[ωB97X-D3(BJ)] gas-phase abstraction Ru(CH2CHCHCH2)(PhEt) + OH → Ru(cyclo[C(CH2CH2)CHCHCHCHCH])(CH2CHCHCH2) + H2O, PhEt: ethylbenzene: Hirshfeld charge q(Ru) in the first product = 0.32 e, d(O–H) of the new bond in the second product = 0.96 Å, MBO of the newly formed O–H bond in product 2 = 1.00, Hirshfeld charge of the oxygen atom in the second product = -0.33 e
[ωB97X-D3(BJ)] the gas-phase abstraction Ru(cymene)(chd) + H → Ru(cyclo[C(CH(CH3)2)CHCHC(CH2)CHCH])(chd) + H2, chd: 1,3-cyclohexadiene, cymene: p-cymene: Hirshfeld charge q(Ru) in the first product = 0.33 e, new H-H bond length (product 2) = 0.76 Å, bond order (Mayer) of the H-H bond created in the second product = 1.00
[ωB97X-D3(BJ)] gas-phase abstraction Ru(cymene)(tmm) + H → Ru(cyclo[C(C(CH3)2)CHCHC(CH3)CHCH])(tmm) + H2, cymene: p-cymene, tmm: trimethylenemethane: Hirshfeld charge q(Ru) in the first product = 0.34 e, new H-H bond length (product 2) = 0.76 Å, bond order (Mayer) of the H-H bond created in the second product = 1.00
[ωB97X-D3(BJ)] gas-phase abstraction Ru(C2H5)Cp(CO)2 + NH2 → Ru(C2H4)Cp(CO)2 + NH3: Hirshfeld charge q(Ru) in the first product = 0.32 e, d(N–H) of the new bond in the second product = 1.01 Å, MBO of the newly formed N–H bond in product 2 = 1.00, Hirshfeld charge of the nitrogen atom in the second product = -0.33 e
[ωB97X-D3(BJ)] gas-phase abstraction Ru(cymene)(tmm) + OH → Ru(cyclo[C(C(CH3)2)CHCHC(CH3)CHCH])(tmm) + H2O, cymene: p-cymene, tmm: trimethylenemethane: Hirshfeld charge q(Ru) in the first product = 0.34 e, d(O–H) of the new bond in the second product = 0.96 Å, MBO of the newly formed O–H bond in product 2 = 1.00, Hirshfeld charge of the oxygen atom in the second product = -0.33 e
[ωB97X-D3(BJ)] vapor-phase conversion of RuCl4 and SiCl3 into RuCl3 and SiCl4 by an abstraction mechanism: Hirshfeld charge q(Ru) in the first product = 0.49 e, d(Si–Cl) of the new bond in the second product = 2.02 Å, MBO of the newly formed Si–Cl bond in product 2 = 1.25, Hirshfeld charge of the silicon atom in the second product = 0.34 e
[ωB97X-D3(BJ)] the gas-phase abstraction Ru(dmpd)2 + H → Ru(CH3C(CH2)CHC(CH2)CH2)(dmpd) + H2, dmpd: 2,4-dimethylpentadienyl: Hirshfeld charge q(Ru) in the first product = 0.44 e, new H-H bond length (product 2) = 0.76 Å, bond order (Mayer) of the H-H bond created in the second product = 1.00
[ωB97X-D3(BJ)] gas-phase reaction RuO4 + Si(OSiH3)3 → RuO3 + Si(O)(OSiH3)3, second reactant: a molecular model of an E′ centre, which is a threefold Si with an unpaired electron; surface modeled: silica: Hirshfeld charge q(Ru) in the first product = 0.79 e, d(Si–O) of the new bond in the second product = 1.67 Å, MBO of the newly formed Si–O bond in product 2 = 1.19, partial atomic charge (Hirshfeld) of the reaction-center Si in product 2 = 0.61 e